{"formula": "V4Rh3Pt2", "sg": "C2/m, No. 12", "xc": "r²SCAN", "elastic constant C11 [GPa]": 373, "elastic constant C12 [GPa]": 185, "elastic constant C13 [GPa]": 146, "elastic constant C22 [GPa]": 301, "elastic constant C23 [GPa]": 176, "elastic constant C33 [GPa]": 349}
{"formula": "Sm(SeO3)Cl", "sg": "Pnma, No. 62", "xc": "r²SCAN", "elastic constant C44 [GPa]": 15.5, "elastic constant C55 [GPa]": 34.4, "elastic constant C66 [GPa]": 4.3}
{"formula": "Ca2AlTiSi2O9F", "sg": "P1, No. 1", "xc": "r²SCAN", "elastic constant C45 [GPa]": 19.8, "elastic constant C46 [GPa]": 13.0, "elastic constant C56 [GPa]": 15.0}
{"formula": "Sr2MgZn2Sn2(PO4)4", "sg": "P1, No. 1", "xc": "r²SCAN", "elastic constant C24 [GPa]": 4.5, "elastic constant C25 [GPa]": -0.8, "elastic constant C26 [GPa]": -5.6, "elastic constant C34 [GPa]": -6.5, "elastic constant C35 [GPa]": 5.2, "elastic constant C36 [GPa]": -3.5}
{"formula": "C28H40NiO2P2", "sg": "P-1, No. 2", "xc": "r2SCAN+rVV10", "elastic constant C44 [GPa]": 5.7, "elastic constant C55 [GPa]": 7.2, "elastic constant C66 [GPa]": 7.0, "elastic constant C14 [GPa]": -1.3, "elastic constant C15 [GPa]": -0.6, "elastic constant C16 [GPa]": -1.6}
{"formula": "triclinic Cu4O(AsO4)2", "xc": "r²SCAN", "elastic constant C11 [GPa]": 185, "elastic constant C12 [GPa]": 40.8, "elastic constant C13 [GPa]": 77.1, "elastic constant C22 [GPa]": 90.3, "elastic constant C23 [GPa]": 35.9, "elastic constant C33 [GPa]": 172}
{"formula": "Sr2Cu2FeAlO7", "sg": "Ima2", "xc": "r2SCAN+U", "elastic constant C11 [GPa]": 194, "elastic constant C12 [GPa]": 76.3, "elastic constant C13 [GPa]": 73.2, "elastic constant C22 [GPa]": 205, "elastic constant C23 [GPa]": 82.8, "elastic constant C33 [GPa]": 233}
{"formula": "AgAuZn6", "sg": "P-6m2, No. 187", "xc": "r²SCAN", "elastic constant C11 [GPa]": 156, "elastic constant C12 [GPa]": 79.6, "elastic constant C13 [GPa]": 86.9, "elastic constant C33 [GPa]": 178, "elastic constant C44 [GPa]": 47.7}
{"formula": "BiAl(BO3)2", "sg": "C2, No. 5", "xc": "r²SCAN", "elastic constant C46 [GPa]": -3.6}
{"formula": "Zr5In2C3", "sg": "R-3m, No. 166", "xc": "r²SCAN", "elastic constant C11 [GPa]": 294, "elastic constant C12 [GPa]": 71.8, "elastic constant C13 [GPa]": 66.5, "elastic constant C33 [GPa]": 250, "elastic constant C44 [GPa]": 85.4, "elastic constant C14 [GPa]": 0.6}
{"formula": "Nb6RhIr", "sg": "Pm-3, No. 200", "xc": "r²SCAN", "elastic constant C11 [GPa]": 428, "elastic constant C12 [GPa]": 121, "elastic constant C44 [GPa]": 78.0}
{"formula": "C8H24Cl2N4", "sg": "P21/c, No. 14", "xc": "r2SCAN+rVV10", "elastic constant C46 [GPa]": -2.0}
{"formula": "YPd4Al", "sg": "Cmmm, No. 65", "xc": "r²SCAN", "elastic constant C11 [GPa]": 212, "elastic constant C12 [GPa]": 102, "elastic constant C13 [GPa]": 101, "elastic constant C22 [GPa]": 223, "elastic constant C23 [GPa]": 99.5, "elastic constant C33 [GPa]": 252}
{"formula": "CoRuRh6", "sg": "P4/mmm, No. 123", "xc": "r²SCAN", "elastic constant C11 [GPa]": 503, "elastic constant C12 [GPa]": 112, "elastic constant C13 [GPa]": 197, "elastic constant C33 [GPa]": 436, "elastic constant C44 [GPa]": 205, "elastic constant C66 [GPa]": 114}
{"formula": "Y3Sc3CoIn2", "sg": "P-62m, No. 189", "xc": "r²SCAN", "elastic constant C11 [GPa]": 97.3, "elastic constant C12 [GPa]": 45.4, "elastic constant C13 [GPa]": 48.7, "elastic constant C33 [GPa]": 91.9, "elastic constant C44 [GPa]": 43.7}
{"formula": "RbBiGeS4", "sg": "P21/c, No. 14", "xc": "r2SCAN+rVV10", "elastic constant C44 [GPa]": 10.2, "elastic constant C55 [GPa]": 12.3, "elastic constant C66 [GPa]": 14.7, "elastic constant C15 [GPa]": -9.5, "elastic constant C25 [GPa]": 0.4, "elastic constant C35 [GPa]": 1.7}